When isolated Ga atom on suspended pristine graphene is calculated with HSE06+rVV10 on r²SCAN+rVV10 geometries (remark: not checked against measurements), the out-of-plane migration barrier through the layer from the landing site is 10.50 eV.
When one Au atom on a perfect, vacancy-free 1H-WS2 ML sheet (freestanding) is calculated with r²SCAN+rVV10 (remark: not checked against measurements), the out-of-plane migration barrier through the layer from the landing site is 7.14 eV.
We ran r²SCAN+rVV10 on rev-vdW-DF2 geometries on one Nb atom on free-standing pristine monolayer 1H-NbS2 (remark: not checked against measurements; noisy, as this method makes the sheet falsely magnetic) and found that its out-of-plane migration barrier through the layer from the landing site is 2.89 eV.
When free-standing pristine h-BN monolayer with one Cs adatom is calculated with RPBE on r²SCAN+rVV10 geometries (remark: not checked against measurements), the out-of-plane migration barrier through the layer from the landing site is 12.72 eV.
When one Sc atom on free-standing pristine monolayer 1H-WSe2 is calculated with RPBE on r²SCAN+rVV10 geometries (remark: not checked against measurements; assumes that the spin changes freely), the out-of-plane migration barrier through the layer from the landing site is 1.77 eV.
We ran RPBE on r²SCAN+rVV10 geometries on one Na adatom on unsupported graphene with a tri-vacancy (remark: not checked against measurements) and found that its out-of-plane migration barrier through the layer from the landing site is 2.36 eV.
When one Ga atom on suspended single-layer 1H-MoS2 with a pair of neighbouring V_S in the upper face is calculated with rev-vdW-DF2 on r²SCAN+rVV10 geometries (remark: not checked against measurements), the top-to-bottom penetration barrier (E_b) from the as-landed adsorbed state is 3.69 eV and the E_a for penetration of the sheet from below, from the landing site is 3.44 eV.
When Fe adatom on free-standing single-layer 1H-MoS2 with a 21.8° tilt boundary of 5- and 7-fold rings containing Mo-Mo bonds is calculated with rev-vdW-DF2 on r²SCAN+rVV10 geometries (remark: not checked against measurements; leaving the opening costs more), the out-of-plane migration barrier through the layer from the landing site is 0.78 eV.
We ran HSE06+rVV10 on r²SCAN+rVV10 geometries on one Ni atom on free-standing single-layer h-BN with one missing B atom, under 2% biaxial tensile strain (remark: not checked against measurements; leaving the opening costs more) and found that its out-of-plane migration barrier through the layer from the landing site is 0.74 eV.
When Pt adatom on free-standing graphene with a 21.8° tilt grain boundary of pentagon-heptagon pairs is calculated with rev-vdW-DF2 on r²SCAN+rVV10 geometries (remark: not checked against measurements; assumes that the spin changes freely), the out-of-plane migration barrier through the layer from the landing site is 4.84 eV.
When 1T-HfS2 monolayer, free-standing, with adjacent upper-face and lower-face S vacancies at minimum separation and one Cr atom is calculated with HSE06+rVV10 on r²SCAN+rVV10 geometries (remark: not checked against measurements), the out-of-plane migration barrier through the layer from the landing site is 1.73 eV.
When one Rh atom on free-standing monolayer 1H-TaS2 with one Ta vacancy is calculated with RPBE on rev-vdW-DF2 geometries (remark: not checked against measurements; a trap on the path costs more to leave; leaving the opening costs more), the out-of-plane migration barrier through the layer from the landing site is 0.06 eV.
When Ag single atom on pristine GaS monolayer, free-standing is calculated with r²SCAN+rVV10 (remark: not checked against measurements), the out-of-plane migration barrier through the layer from the landing site is 1.16 eV.
When one Zn atom on free-standing graphene with a Stone-Wales defect is calculated with HSE06+rVV10 on r²SCAN+rVV10 geometries (remark: not checked against measurements), the out-of-plane migration barrier through the layer from the landing site is 6.11 eV.
When one Ca atom on free-standing pristine monolayer 1H-MoS2 is calculated with r²SCAN+rVV10 (remark: not checked against measurements; assumes that the spin changes freely), the out-of-plane migration barrier through the layer from the landing site is 6.45 eV.
When Nb on free-standing 1L h-BN with an H-passivated single-ring hexavacancy, one H on each of its 6 edge atoms is calculated with rev-vdW-DF2 on r²SCAN+rVV10 geometries (remark: not checked against measurements), the out-of-plane migration barrier through the layer from the landing site is 0.35 eV and the penetration barrier through the sheet from the most stable site is 0.49 eV.
When one Ir atom on free-standing single-layer h-BN with one missing B atom, under 4% biaxial tensile strain is calculated with rev-vdW-DF2 on r²SCAN+rVV10 geometries (remark: not checked against measurements; leaving the opening costs more), the out-of-plane migration barrier through the layer from the landing site is 1.10 eV.
We ran r²SCAN+rVV10 on one rhodium atom on an unsupported 1T-phase PtS2 monolayer with one sulfur vacancy on the upper side (remark: not checked against measurements) and found that its top-to-bottom penetration barrier (E_b) from the as-landed adsorbed state is 2.74 eV and its E_a for penetration of the sheet from below, from the landing site is 1.69 eV.
We ran r²SCAN+rVV10 on one Ir atom on suspended single-layer 1H-MoS2 with a pair of neighbouring V_S in the upper face (remark: not checked against measurements; the highest hop lies on one face, not in the crossing) and found that its top-to-bottom penetration barrier (E_b) from the as-landed adsorbed state is 3.49 eV and its E_a for penetration of the sheet from below, from the landing site is 1.37 eV.
We ran r²SCAN+rVV10 on 1T-TiS2 monolayer, free-standing, with adjacent upper-face and lower-face S vacancies at minimum separation and one Co atom (remark: not checked against measurements; the empty opening is metastable) and found that its out-of-plane migration barrier through the layer from the landing site is 1.32 eV and its penetration barrier through the sheet from the most stable site is 1.34 eV.
When lone calcium atom on a free-standing one-layer 1H-MoSe2 membrane with one missing Se atom in the top face is calculated with HSE06+rVV10 on r²SCAN+rVV10 geometries (remark: not checked against measurements; assumes that the spin changes freely), the top-to-bottom penetration barrier (E_b) from the as-landed adsorbed state is 5.37 eV and the E_a for penetration of the sheet from below, from the landing site is 3.84 eV.
When one Ca atom on free-standing monolayer 1H-TaS2 with two S vacancies, one in each face and as close as they can be is calculated with r²SCAN+rVV10 on rev-vdW-DF2 geometries (remark: not checked against measurements; a trap on the path costs more to leave; noisy, as this method makes the sheet falsely magnetic), the out-of-plane migration barrier through the layer from the landing site is 3.28 eV.
When single Pd atom on defective monolayer h-BN (free-standing, 4-atom vacancy: one B and its three first neighbours) is calculated with r²SCAN+rVV10 (remark: not checked against measurements; the atom falls into the opening, which then holds it; leaving the opening costs more), the out-of-plane migration barrier through the layer from the landing site is 0.00 eV.
We ran RPBE on r²SCAN+rVV10 geometries on one Pt atom on a perfect, vacancy-free 1H-MoS2 ML sheet (freestanding) (remark: not checked against measurements) and found that its out-of-plane migration barrier through the layer from the landing site is 5.10 eV.
When one tin atom on an unsupported 1H-MoSe2 monolayer with two neighbouring columns of selenium removed is calculated with HSE06+rVV10 on r²SCAN+rVV10 geometries (remark: not checked against measurements; leaving the opening costs more), the out-of-plane migration barrier through the layer from the landing site is 1.32 eV.
We ran r²SCAN+rVV10 on one Zn atom on free-standing monolayer h-BN with a 21.8° tilt boundary of pentagons and heptagons, with B-B bonds (remark: not checked against measurements) and found that its top-to-bottom penetration barrier (E_b) from the as-landed adsorbed state is 4.84 eV and its E_a for penetration of the sheet from below, from the landing site is 4.82 eV.
When one K atom on free-standing pristine monolayer 1H-TaS2 is calculated with RPBE on rev-vdW-DF2 geometries (remark: not checked against measurements), the out-of-plane migration barrier through the layer from the landing site is 8.18 eV.
We ran r²SCAN+rVV10 on a single Hf adatom on freestanding graphene with a six-atom vacancy where one complete ring is removed (remark: not checked against measurements; the atom falls into the opening, which then holds it; leaving the opening costs more) and found that its out-of-plane migration barrier through the layer from the landing site is 0.00 eV.
When one lead atom on an unsupported, defect-free monolayer of 1T-HfS2 is calculated with r²SCAN+rVV10 (remark: not checked against measurements; may not be converged; assumes that the spin changes freely), the out-of-plane migration barrier through the layer from the landing site is 5.01 eV.
We ran HSE06+rVV10 on r²SCAN+rVV10 geometries on one Pd atom on free-standing pristine monolayer GaS (remark: not checked against measurements; a trap on the path costs more to leave) and found that its out-of-plane migration barrier through the layer from the landing site is 0.49 eV.
When one Ni atom on free-standing monolayer 1H-WS2 with two neighbouring S vacancies in the upper face is calculated with RPBE on r²SCAN+rVV10 geometries (remark: not checked against measurements), the top-to-bottom penetration barrier (E_b) from the as-landed adsorbed state is 3.91 eV and the E_a for penetration of the sheet from below, from the landing site is 2.76 eV.
When a single Mn adatom on freestanding graphene with a six-atom vacancy where one complete ring is removed is calculated with r²SCAN+rVV10 (remark: not checked against measurements; the atom falls into the opening, which then holds it; leaving the opening costs more), the out-of-plane migration barrier through the layer from the landing site is 0.00 eV.